Ti4AuInC2 in P-6m2 / DFT (r2SCAN) (remark: doubtful) / basal-plane ρ_e-ph at 300 K: 47.16 uOhm cm / phonon-limited resistivity along the c axis at 300 K: 153.0 uOhm cm / electron-phonon coupling constant λ: 1.974 / mean free path of electrons at 300 K: 4.067 nm
ScAsSe3 in P2_1/m / DFT (r2SCAN) / computed lowest direct band-gap energy E_dir: 0.942 eV
K2AuCoO4 in Pm / mBEEF / magnetic moment per atom: 0.00 μB per atom
LaPtSi3 in I4mm, constrained to the LaPtGe3 lattice / DFT (r2SCAN) / mean distance to the closest neighbouring atom: 2.654 Å / average distance from the Si site to the atoms in its nearest-neighbour shell: 2.594 Å
RbLi2As in R-3m / MACE-MPA-0 (machine-learned potential) / volume per atom: 26.7 A^3/atom
TaNbRu4Rh2 in P4/mmm / DFT (r2SCAN) / density of states N(E) averaged over approximately E_F ± 0.2 eV: 0.910 states/eV per atom
RhSn2 in I4/mcm, under biaxial strain of +3% in the (110) plane / HSE12s / density of states N(E) averaged over approximately E_F ± 0.2 eV: 0.322 states/eV per atom / elastic strain energy: 23.33 meV atom⁻¹ / average in-plane normal stress (+ tensile, − compressive): 6.012 GPa
GaAl3P3N in Pmm2 / GFN1-xTB (tight binding) (remark: without LO-TO splitting) / highest optical phonon frequency at Γ: 430 cm-1
ZrSn in P4/mmm / BEEF-vdW (remark: doubtful) / mean Fermi velocity ⟨v_F⟩: 4.656 10⁵ m/s
TaInO2 in R-3m / DFT (PBEsol) (remark: without LO-TO splitting) / highest optical phonon frequency at Γ: 487 cm-1
RbTaO3 in R-3 / DFT (PBEsol) / enthalpy of formation: -2.67 eV per atom
Sr2MgP2 in Cmc2_1 / DFT (PBEsol) (remark: without LO-TO splitting) / highest optical phonon frequency at Γ: 327 cm-1
MnFe2Al3 in P4/mmm, at 8 GPa / DFT (PBEsol) (remark: without LO-TO splitting) / highest optical phonon frequency at Γ: 380 cm-1
Lu6In2O in Fm-3m, constrained to the Y6In2O lattice / DFT (r2SCAN) / density of states N(E) averaged over approximately E_F ± 0.2 eV: 0.914 states/eV per atom
MgZn2S3 in P-3m1 / DFT (PBEsol) / computed lowest direct band-gap energy E_dir: 1.099 eV
Al2HfZn3 in P4/mmm / PET-MAD-S 1.6 (machine-learned potential) / min. optical phonon freq. at Γ (imag. as negative): 103.5 cm-1
KSnClI2 in P2_1/m / rVV10 / harmonic mean of the directional hole effective masses: 0.669 m₀ / polycrystalline shear modulus in the Voigt-Reuss-Hill approximation: 7.77 GPa / Hill-averaged Young's modulus: 20.12 GPa / Poisson's ratio (Voigt–Reuss–Hill average): 0.294
ScGe2TaO6 in Amm2 / PET-MAD-S 1.6+D3(BJ) (machine-learned potential) (remark: without LO-TO splitting) / highest optical phonon frequency at Γ: 746 cm-1
Ca3Al2Te6 in R3 / hybrid DFT (HSE06) / computed lowest direct band-gap energy E_dir: 1.528 eV
A15 Mo3Sn in Pm-3n / hybrid DFT (HSE06) (remark: doubtful: it includes the strain energy of another functional's geometry) / enthalpy of formation: 0.05 eV per atom
In3Al3NP5 in P3m1, at 3 GPa / hybrid DFT (HSE06) / computed band gap: 0.36 eV
RbNaZnF6 in P312 / DFT (PBEsol) (remark: doubtful: a missing or small moment may come from starting with too little spin, or none) / min. optical phonon freq. at Γ (imag. as negative): 29.88 cm-1
MgAl2Se4 in I-42m, under biaxial strain of +1.5% in the (001) plane / DFT (PBEsol) / elastic strain energy: 2.652 meV atom⁻¹ / average in-plane normal stress (+ tensile, − compressive): 1.122 GPa
ScInSb2Se2Te4 in Pm / BEEF-vdW / density of states N(E) averaged over approximately E_F ± 0.2 eV: 0.094 states/eV per atom